DFT results

monoclinic Zr4Nb2Al3C3 in C2/c; r²SCAN; free-carrier plasma frequency 2.60 eV; rms Fermi velocity ⟨v_F²⟩^(1/2) 3.56 ×10⁵ m/s; product of resistivity and mean free path 28.1 ×10⁻¹⁶ Ω m²; smallest intraband plasma frequency 2.30 eV; ωp,max 2.76 eV; resistivity × MFP along the best axis 26.7 ×10⁻¹⁶ Ω m²
rhombohedral ordered RbMg0.5Zn1.5F6 in R-3m; r²SCAN; free-carrier plasma frequency 1.25 eV; rms Fermi velocity ⟨v_F²⟩^(1/2) 1.80 ×10⁵ m/s; product of resistivity and mean free path 62.2 ×10⁻¹⁶ Ω m²; smallest intraband plasma frequency 0.84 eV; ωp,max 1.41 eV; resistivity × MFP along the best axis 50.5 ×10⁻¹⁶ Ω m²